Computed values

Ga<sub>3</sub>AlAs<sub>3</sub>Sb [Amm2] by GFN1-xTB (tight binding) => Voigt–Reuss–Hill shear modulus 25.52 GPa, Hill-averaged Young's modulus 66.75 GPa, ν (Hill average) 0.308, Vickers hardness (empirical model) 3.854 GPa, isotropic aggregate V<sub>P</sub> 4.326 km/s, transverse elastic wave velocity in the polycrystal 2.280 km/s